formula	symmetry	case	functional	near-Fermi-level density of states (DOS, window half-width ≈ 0.4 eV) [states/eV per atom]	spin polarization near the Fermi level [%]	net magnetic moment of the simulation cell (spin only) [μB]	maximum local spin moment [μB]
Ni$_{6}$CoTi	No. 123	$\mathrm{Cu_{Ni}}$ center (site 2 of 2), site fraction 1/24	GAM	1.044	-70.51	15.19	2.094